[PBE0-D3(BJ)] gas-phase reaction WO2Br2 + NH3 → WO2Br(NH2) + HBr (remark: not checked against measurements; the barrier from the reactants' complex may be much higher): ΔH‡ (298 K), one step, relative to separated reactants = 55.5 kJ mol⁻¹, activation entropy ΔS‡ at 298 K and 1 bar, elementary step, referenced to the isolated reactants = -141 J/(mol K)
[r²SCAN-D4//PBE0-D3(BJ)] gas-phase reaction Nb((CH3)3CN)(N(CH3)2)3 → NbH((CH3)3CN)(N(CH3)2)2 + CH3NCH2 (remark: the same calculation in ωB97M-V missed its lab check on main-group barriers; the saddle lies below the separated products): ΔH‡(298 K), single step = 172.8 kJ mol⁻¹
[CCSD(T)//PBE0-D3(BJ)] gas-phase reaction AlH2(SiMe3) → AlH + SiHMe3 (remark: not checked against measurements): one-step activation enthalpy at 298 K = 159.1 kJ mol⁻¹
[PBE0-D3(BJ)] the gas-phase reaction Ti(nPr)Cl3 → TiHCl3 + propene (remark: not checked against measurements; the saddle lies below the separated products): one-step activation enthalpy at 298 K = 128.0 kJ mol⁻¹, one-step entropy change on activation at 298 K and 1 bar = -10 J/(mol K)